Computed values

hexagonal C(0001)/cubic MgSe(100) stack / r2SCAN+rVV10 with HSE06 band edges (remark: this method failed a lab check: a barrier's change between two metals on one substrate) / n-type SBH: 1.40 eV / p-type SBH: 1.14 eV
Pt(001)/ZrO2(001) (baddeleyite structure) stack / r2SCAN+rVV10 with HSE06 band edges / n-type SBH: 1.94 eV
cubic Pt(111)/orthorhombic BiCuS2(001) stack / r2SCAN+rVV10 with HSE06 band edges (remark: this method failed a lab check: a barrier's change between two metals on one substrate) / n-type SBH: 0.236 eV / p-type SBH: 0.966 eV
SnSe monolayer on an Ir(111) electrode / r2SCAN+rVV10 with HSE06 band edges (remark: this method failed a lab check: a barrier's change between two contacts, against spectra) / n-type SBH: 0.714 eV / p-type SBH: 0.831 eV
cubic Pt(100)/monoclinic B4C(010) stack / r2SCAN+rVV10 with HSE06 band edges (remark: this method failed a lab check: a barrier's change between two metals on one substrate) / n-type SBH: 2.64 eV / p-type SBH: 1.14 eV
orthorhombic CuTe(001)/cubic CaO(100) stack / r2SCAN+rVV10 with HSE06 band edges (remark: this method failed a lab check: a barrier's change between two metals on one substrate) / n-type SBH: 4.42 eV / p-type SBH: 0.892 eV
Sn(100)/MgWO4(010) (wolframite structure) stack / r2SCAN+rVV10 with HSE06 band edges / n-type SBH: 0.837 eV
Ru(0001)/ScPO4(100) (zircon structure) stack / r2SCAN+rVV10 with HSE06 band edges / n-type SBH: 2.40 eV
Fm-3m Cu(100) on P42/mnm MnF2(100) / r2SCAN+rVV10 with HSE06 band edges (remark: this method failed a lab check: a barrier's change between two metals on one substrate) / n-type SBH: 2.80 eV / p-type SBH: 2.02 eV
orthorhombic ZrGe2(001)/monoclinic B4C(010) stack, coincidence cell 2 / r2SCAN+rVV10 with HSE06 band edges (remark: this method failed a lab check: a barrier's change between two metals on one substrate) / n-type SBH: 1.98 eV / p-type SBH: 1.80 eV
Sc on top of AlSb(110) / r2SCAN with HSE06 band edges (remark: this method failed a lab check: a barrier's change between two contacts on one III–V crystal; this method failed a lab check: a barrier's change between two nitrides or other such compounds on Si or Ge) / n-type SBH: 0.638 eV / p-type SBH: 0.933 eV
tetragonal TiAl3(001)/cubic Tl2PtCl6(110) stack / r2SCAN+rVV10 with HSE06 band edges (remark: this method failed a lab check: a barrier's change between two metals on one substrate) / n-type SBH: 0.266 eV / p-type SBH: 2.29 eV
orthorhombic NbB(010)/monoclinic BiVO4(010) stack / r2SCAN+rVV10 with HSE06 band edges (remark: this method failed a lab check: a barrier's change between two metals on one substrate) / n-type SBH: 0.282 eV / p-type SBH: 2.86 eV
cubic Al(100)/orthorhombic Si2N2O(110) stack, coincidence cell 4 / r2SCAN+rVV10 with HSE06 band edges (remark: this method failed a lab check: a barrier's change between two metals on one substrate) / n-type SBH: 3.73 eV / p-type SBH: 2.92 eV
cubic Al(110)/monoclinic CaGa4O7(110) stack / r2SCAN+rVV10 with HSE06 band edges (remark: this method failed a lab check: a barrier's change between two metals on one substrate) / n-type SBH: 0.258 eV / p-type SBH: 4.23 eV
cubic LaZn(100)/orthorhombic Ag2SiO3(001) stack / r2SCAN+rVV10 with HSE06 band edges (remark: this method failed a lab check: a barrier's change between two metals on one substrate) / n-type SBH: 0.0174 eV / p-type SBH: 2.00 eV
Fm-3m Au(111) on P42/mnm MgH2(101) / r2SCAN+rVV10 with HSE06 band edges (remark: this method failed a lab check: a barrier's change between two metals on one substrate) / n-type SBH: 1.85 eV / p-type SBH: 3.03 eV
cubic YB12(111)/monoclinic La2SiO5(010) stack / r2SCAN+rVV10 with HSE06 band edges (remark: this method failed a lab check: a barrier's change between two metals on one substrate) / n-type SBH: 3.88 eV / p-type SBH: 2.36 eV
cubic Ag(110)/tetragonal CdAs2(110) stack / r2SCAN+rVV10 with HSE06 band edges (remark: this method failed a lab check: a barrier's change between two metals on one substrate) / n-type SBH: 0.207 eV / p-type SBH: 0.702 eV
orthorhombic Cr3C(011)/monoclinic Cu2SnS3(010) stack / r2SCAN+rVV10 with HSE06 band edges (remark: this method failed a lab check: a barrier's change between two metals on one substrate) / n-type SBH: -0.0992 eV / p-type SBH: 0.702 eV
cubic YH2(111)/monoclinic Ta2O5(100) stack / r2SCAN+rVV10 with HSE06 band edges (remark: this method failed a lab check: a barrier's change between two metals on one substrate) / n-type SBH: 0.365 eV / p-type SBH: 4.32 eV
P63/mmc MnAs(10-10) on I4/mmm La2O2Te(101) / r2SCAN+rVV10 with HSE06 band edges (remark: this method failed a lab check: a barrier's change between two metals on one substrate) / n-type SBH: 2.60 eV / p-type SBH: 0.0142 eV
Fm-3m Ag(100) on P63/mmc LiO(10-12), fit 2 / r2SCAN+rVV10 with HSE06 band edges (remark: this method failed a lab check: a barrier's change between two metals on one substrate) / n-type SBH: 3.23 eV / p-type SBH: 1.13 eV
cubic Pt(111)/rhombohedral ZnGeO3(0001) stack / r2SCAN+rVV10 with HSE06 band edges (remark: this method failed a lab check: a barrier's change between two metals on one substrate) / n-type SBH: 1.74 eV / p-type SBH: 2.72 eV
P63/mmc Ti3AlC2(0001) on Pnma LaYO3(110) / r2SCAN+rVV10 with HSE06 band edges (remark: this method failed a lab check: a barrier's change between two metals on one substrate) / n-type SBH: 1.78 eV / p-type SBH: 4.57 eV
cubic Ag(100)/tetragonal BaZrN2(001) stack / r2SCAN+rVV10 with HSE06 band edges (remark: this method failed a lab check: a barrier's change between two metals on one substrate) / n-type SBH: 0.842 eV / p-type SBH: 1.14 eV
Co on top of Si(110) / r2SCAN with HSE06 band edges / n-type SBH: 0.649 eV / p-type SBH: 0.470 eV; vs observed: Co on Si: Schottky barrier for electrons = 0.81 eV (single crystal, (111) face, flat-band barrier, vacuum-cleaved surface, C/V)
R-3m PtCoO2(0001) on P63/mmc K3P(0001) / r2SCAN+rVV10 with HSE06 band edges (remark: this method failed a lab check: a barrier's change between two metals on one substrate) / n-type SBH: -0.311 eV / p-type SBH: 1.18 eV
Fm-3m Ag(100) on Pm-3m BaSnO3(100) / r2SCAN+rVV10 with HSE06 band edges (remark: this method failed a lab check: a barrier's change between two metals on one substrate) / n-type SBH: 0.0543 eV / p-type SBH: 2.53 eV
cubic TmAu(111)/hexagonal BaAgSb(0001) stack / r2SCAN+rVV10 with HSE06 band edges (remark: this method failed a lab check: a barrier's change between two metals on one substrate; 4f levels left out) / n-type SBH: 0.454 eV / p-type SBH: -0.0995 eV
MoS2 monolayer on a TiTe2 electrode / r2SCAN+rVV10 with HSE06 band edges (remark: this method failed a lab check: a barrier's change between two contacts, against spectra) / n-type SBH: 0.812 eV / p-type SBH: 1.27 eV
hexagonal Er(0001)/cubic HfO2(111) stack / r2SCAN+rVV10 with HSE06 band edges (remark: this method failed a lab check: a barrier's change between two metals on one substrate; 4f levels left out) / n-type SBH: 0.780 eV / p-type SBH: 4.65 eV